Q: What does rev-vdW-DF2 give for Mo(111) with an adlayer of Br atoms (1.2 nm² surface supercell)?
A: The E_form per adsorbate (mean, 10.0 nm⁻², Br2(g) reference) is -2.17 eV.